[HSE06 ΔSCF on r2SCAN+rVV10 geometries] hydroxylated (0001) surface of α-Al2O3 with a bridging OH density of 15.3 nm⁻², Fe atom (in C4FeO4; bonded to 4 C, and to O of the surface) of the adsorbed product of the step Fe(CO)5 → Fe(CO)4* + CO, θ = 0.73 nm⁻² (remark: its lab check passed, but had no case like this; its calibration, in a metal, may not carry over; the product may have lower forms; less sure, as electrons probably drifted into a level that the hole pulls down; less sure for a transition metal in a compound): BE(Fe 2p3/2) relative to E_vac of the surface prior to adsorption (single-line experimental calibration) = 713.62 eV